CoNbTe₂ (Cmce, orthorhombic), free-standing 2D crystal, 1-layer-thick film / GGA-PBEsol (remark: doubtful: it includes the strain energy of another functional's geometry) / E_form: -0.29 eV per atom
Ca2Au2Al (C2/c), (100) surface, 19.7 Å film / r2SCAN+SOC (remark: doubtful: it includes the strain energy of another functional's geometry) / γ_surf: 0.69 J/m²
Ba₄F₁₀Sn (I4/m, tetragonal) / GGA-PBEsol / E_form: -3.52 eV per atom
D03 Mn₃Si, Rh at the Si position (Rh_Si), 12.5% Rh substitution / r²SCAN (remark: doubtful: the cells may be in different spin or electronic states, so their differences needn't come from the stated change) / density of states within about 0.4 eV of the Fermi energy: 0.593 states/eV per atom / spin polarization ratio near the Fermi energy: 39.82 % / net spin magnetic moment per cell: 55.12 μB / maximum spin magnetic moment on a single atom: 3.263 μB
Mn₃Nb₂Pt (R-3m, rhombohedral), neutral antisite Pt on the Nb sublattice (Pt_Nb), 24-site supercell, all Δμ = 0 relative to the elemental phases / r²SCAN / formation energy E_f: 0.28 eV
YFBr2, sheet / HSE12s / electron affinity χ: 3.30 eV
Ca₅Pb₃ (P6₃/mcm, hexagonal), Ag at the Pb position (Ag_Pb), 1/12 substitution / PET-OMat-S (machine-learned potential) / substitutional energy: 0.74 eV
C₂TiV₂(11-20) (R-3m, rhombohedral), 10.3 Å thin film / r2SCAN+D3(BJ) / γ_surf: 3.99 J/m²
Ba2Ga3Sn (Pmm2), Zn substituting for Sn, 1 in 4 / GGA-PBEsol / density of states within about 0.4 eV of the Fermi energy: 0.580 states/eV per atom
Ti8C3N2 (C2/m) / PET-MAD-S 1.6 (machine-learned potential) (remark: without LO-TO splitting) / highest optical phonon frequency at Γ: 708 cm^-1
Co₂Fe₂Ni₂Pd (Pm, monoclinic) / r²SCAN (remark: doubtful: it includes the strain energy of another functional's geometry) / E_form: 0.04 eV per atom
AlNTi₂ (P6₃/mmc, hexagonal) / r2SCAN+SOC / density of states within about 0.4 eV of the Fermi energy: 0.427 states/eV per atom